First-principles data

compound  space group  theory  remark  structural energy difference ΔE relative to the bcc phase [meV/atom]
hcp Nb  P63/mmc  ADP (force field)  doubtful: it relaxed to a cell whose proportions differ from the given one's by over 8%  183.6
Be  P63/mmc, no. 194  PET-OMat-S (machine-learned potential)  -  -85.70